{"formula": "Mn5V4O12", "sg": "#15", "xc": "r2SCAN+U", "formation energy from the elements [eV/atom]": -2.3}
{"formula": "Sc2AgAl", "sg": "#225", "xc": "r²SCAN", "formation energy from the elements [eV/atom]": -0.4}
{"formula": "AgGaAl4S8", "sg": "#111", "xc": "r²SCAN", "formation energy from the elements [eV/atom]": -1.1}
{"formula": "CaPt4In6", "sg": "#121", "xc": "r²SCAN", "formation energy from the elements [eV/atom]": -0.7}